1. GaN, (H<sub>i</sub> + N<sub>i</sub>) complex, net spin 0 μB at charge +2 and 1 μB at charge +1: HISS + one-dimensional multiphonon theory with HSE06 coupling (remark: the pair isn't bound at some charges; such values missed their lab check badly, and real capture can be far faster) direct multiphonon capture cross-section at 300 K (hole capture at charge +1) 1.7e-20 cm²
2. amorphous hydrogenated silicon carbide (a-SiC:H) containing 42 at.% hydrogen (Si<sub>40</sub>C<sub>44</sub>H<sub>60</sub> model), reaction Si-CH3 + HBr → Si-Br + CH4 of one molecule with one Si-CH3 bond, at one 1.89 Å bond picked for a low product, with the attacked Si bonded to 4 C, and the leaving C to 3 H and 1 Si at angles of 104°, 109° and 122° to the bond: PBE0-D3(BJ) on r²SCAN+rVV10 geometries (remark: the same calculation in r2SCAN+rVV10 missed its lab check on reaction energies; the glass is a bond-switching model) reaction energy (from the free gas and the empty glass, with the by-product removed to the gas, negative if favourable) -1.37 eV
3. reaction Pt(CH3)3(Cp)* + H* → Pt(CH3)3* + CpH* on Pt(111): r²SCAN+rVV10//rev-vdW-DF2 (remark: this method puts whole depositions too far uphill) reaction energy (each species adsorbed separately) -2.42 eV
4. ZnInGaO<sub>4</sub> (R3m), point defect Mg<sub>i</sub>, ordered model, charge +2, no free-carrier scattering, averaged over directions: r²SCAN + T-matrix and Boltzmann transport (remark: this method missed its lab check on dopants that give free carriers; the defect's scattering is probably a little low; the real, disordered material conducts heat much less well) threshold defect concentration (lowering the lattice thermal conductivity at 300 K by 50%) 6.6e+20 cm⁻³
5. (101) face of α-cristobalite (SiO<sub>2</sub>) bearing 4.9 single silanols (≡Si–OH) per square nanometre, reaction O-SiH3* + OH → O-SiH2* + H2O (hydrogen abstraction by a radical; following O-H* + SiH3(NiPr2) → O-SiH3* + HNiPr2; the grafted Si is bonded to one O of the surface), 1.63 nm² cell: HSE06-D3(BJ)//r²SCAN+rVV10 with a ωB97M-V cluster correction (remark: not checked against measurements) reaction energy (from the separated reactants to the separated products) -1.12 eV, reaction energy (from the separated reactants to the adsorbed products, before desorption) -1.71 eV, desorption energy of the gaseous product 0.59 eV
6. HfZrO<sub>4</sub> (Pc), (La<sub>Zr</sub> + Y<sub>Zr</sub>) complex, polar orthorhombic phase, Hf and Zr in alternate (001) planes, charge -1, spin 1/2, about C1 symmetry, nucleus: Y with 8 O at 2.14 to 2.92 Å, part of the defect, 2.23 Å from the atom with the most spin: DD-PBE0 on HSE06 geometries (remark: this charge is never the stable one; the isotropic part lacks core polarization) isotropic ⁸⁹Y hyperfine coupling a 7.57 MHz, axial ⁸⁹Y hyperfine coupling b (A∥ = a + 2b) -0.48 MHz
7. atomic N adsorbed on Mo(110) precovered with 1.1 PhMe per nm², 1.75 nm² cell: rev-vdW-DF2 (remark: this method missed its lab check on clean surfaces) formation energy (against NH3(g) and H2(g)) -1.00 eV
8. Co (P63/mmc), step along [-12-10] on the (10-10) surface, unreconstructed, terrace ending in a close pair of planes, one layer high, from the vicinal (20-21) surface with terraces 7.9 Å wide, second lowest-energy edge termination in PBEsol, whose least coordinated atom is Co with 6 neighbours: RPBE on rescaled PBEsol geometries (remark: the same calculation in r2SCAN+rVV10 missed its lab check) step formation energy per period 552 meV, step formation energy per length 219.7 meV/Å